Task: estimate the DFT (r2SCAN) result for Ba2CuZn in R3m.
Answer: electronic density of states near the Fermi level (within about 0.2 eV) 0.863 states/eV per atom and Fermi-surface average of vF 3.757 10⁵ m/s

Task: estimate the PBEsol+DMFT result for V5Si3 in P63/mcm.
Answer: largest local d moment surviving at long times in the paramagnet 0.460 Bohr magnetons and largest equal-time local magnetic moment of any d shell 1.950 Bohr magnetons

Q: What does hybrid DFT (HSE06) give for the neutral V_W defect (site 1 of 5) in tungsten aluminum nitride (W5AlN6) in P3m1 (pure-element reservoirs, 48-atom supercell) (remark: doubtful: it includes the strain energy of another functional's geometry)?
A: The defect formation enthalpy ΔHf is 1.32 eV.

Q: What does MS-B86bl give for the neutral V_Mn defect (next to 8 Al and 6 Mn) in Mn-Fe-Al compound Mn3FeAl4 in P4/mmm (pure-element reservoirs, 32-atom supercell) (remark: doubtful: it includes the strain energy of another functional's geometry)?
A: The defect formation enthalpy ΔHf is 0.68 eV.

Task: estimate the DFT (r2SCAN) result for the neutral V_I defect (site 2 of 5) in cesium mercury iodide (Cs2Hg3I8) in Cm (26 atoms per supercell).
Answer: mean outward displacement of first-shell atoms from the defect site -0.074 Å and maximum host-atom displacement 0.155 Å

Q: What does MS0 give for a neutral Ga vacancy (next to 1 In and 3 Se) in InGaSeTe in R3m (32-atom cell, from the pure elements) (remark: doubtful: it includes the strain energy of another functional's geometry)?
A: The defect formation enthalpy ΔHf is 2.08 eV.

Q: What does hybrid DFT (HSE06) give for the As_Si defect (site 2 of 4) in hafnium titanium molybdenum silicide (HfTi4Mo3Si8) in Pmm2 (1 in every 16 substituted)?
A: The electronic density of states near the Fermi level (within about 0.4 eV) is 0.381 states/eV per atom.

Q: What does DFT (r2SCAN) give for the neutral V_Sb defect (site 2 of 2) in ordered In0.2Al0.8As0.6Sb0.4 in Cm (pure-element reservoirs, 30-atom supercell) (remark: doubtful)?
A: The defect formation enthalpy ΔHf is 3.26 eV.

Q: What does SCAN+rVV10 give for a (100) slab of lithium iron chloride (LiFeCl4) in I-4 (11.1 Å thick) (remark: doubtful: it includes the strain energy of another functional's geometry)?
A: The specific surface energy is 0.16 J/m2.

Task: estimate the vdW-DF3-opt1 result for the (110) surface of NiBi2 in Pa-3 (4.6 Å film) (remark: doubtful: it includes the strain energy of another functional's geometry).
Answer: specific surface energy 0.52 J/m2

Task: estimate the r2SCAN+rVV10 result for the neutral In_Ca defect in Ca-Co-In-Sn compound Ca3CoIn3Sn2 in P-62m (pure-element reservoirs, 27-atom supercell) (remark: doubtful: it includes the strain energy of another functional's geometry).
Answer: defect formation enthalpy ΔHf 1.06 eV

Q: What does DFT (PBEsol) give for a (11-20) slab of lithium niobium vanadium selenide (Li2NbVSe4) in P-6m2 (6.8 Å thick)?
A: The average nearest-neighbor distance is 2.481 Å, the film thickness measured between the outermost atomic centers is 5.542 Å and the shortest interatomic contact is 2.263 Å.

Task: estimate the hybrid DFT (HSE06) result for the (100) surface of Sc2Pd2Ga in Immm (4.3 Å film).
Answer: WF 4.06 eV

Q: What does r2SCAN+D3(BJ) give for a freestanding sheet of Li2SeI6 in R-3 (1 monolayer)?
A: The E_vac − E_CBM is 4.65 eV.

Task: estimate the DFT (PBEsol) result for the Ag-Al compound Ag4Al3 in C2/m.
Answer: shortest interatomic contact 2.722 Å

Q: What does DFT (PBEsol) give for the (101) surface of Ba4AsP in P4/mmm (8.8 Å film)?
A: The E_vac − E_VBM is 1.87 eV.